Computed values

Crystal & Symmetry & Theory & Anisotropic Migdal–Eliashberg critical temperature T$_c$ calculated with r²SCAN [K] \\
\hline
Sc$_6$O$_5$N & Pmmm, #47 & anisotropic Eliashberg theory in r²SCAN & 13.1 \\